Calculated properties

RPBE run on diffusion of the pair of substitutional S and a vacancy on Si sites along the Σ5 (310)[001] symmetric tilt grain boundary in fluorite CoSi2 (remark: not checked against measurements) finished: segregation energy from the same defect in bulk CoSi2 (negative if bound) = -2.12 eV